Calculated properties

Boltzmann equation in r2SCAN predicts that MgZn4S5 [P3m1] has a ratio of the best direction's lattice thermal conductivity to the worst's at 300 K by the Boltzmann equation in r2SCAN of 1.76, a lattice thermal conductivity in its worst direction at 300 K by the Boltzmann equation in r2SCAN of 13.04 W/(m K), a mean width of the phonons, as a share of their frequency, at 300 K by the Boltzmann equation in r2SCAN of 1.67 % and a mean lattice thermal conductivity in r2SCAN at 300 K of 19.6 W/(m K).

Boltzmann equation in r2SCAN+rVV10 predicts that Pr3GaTe2 [#70] (remark: without scattering by electrons; metallic, and in good metals electrons carry most of the heat; the lattice part leaves out scattering by electrons, so may be too high) has a ratio of the best direction's lattice thermal conductivity to the worst's at 300 K by the Boltzmann equation in r2SCAN of 1.23, a lattice thermal conductivity in its worst direction at 300 K by the Boltzmann equation in r2SCAN of 9.64 W/(m K) and a mean lattice thermal conductivity in r2SCAN with dispersion forces at 300 K of 10.9 W/(m K).

Boltzmann equation in r2SCAN+rVV10 predicts that LuWN2 [#62] (remark: without scattering by electrons; metallic, and in good metals electrons carry most of the heat; the lattice part leaves out scattering by electrons, so may be too high) has a ratio of the best direction's lattice thermal conductivity to the worst's at 300 K by the Boltzmann equation in r2SCAN of 1.68, a lattice thermal conductivity in its worst direction at 300 K by the Boltzmann equation in r2SCAN of 21.10 W/(m K), a mean lattice thermal conductivity at 300 K by the Boltzmann equation in r2SCAN of 26.22 W/(m K) and a mean lattice thermal conductivity in r2SCAN with dispersion forces at 300 K in grains of 20 nm of 6.73 W/(m K).

Boltzmann equation in r2SCAN predicts that Y2GaTe [Cmcm] (remark: without scattering by electrons; metallic, and in good metals electrons carry most of the heat; the lattice part leaves out scattering by electrons, so may be too high) has a ratio of the best direction's lattice thermal conductivity to the worst's at 300 K by the Boltzmann equation in r2SCAN of 2.96, a lattice thermal conductivity in its worst direction at 300 K by the Boltzmann equation in r2SCAN of 3.61 W/(m K) and a mean lattice thermal conductivity in r2SCAN at 300 K of 8.27 W/(m K).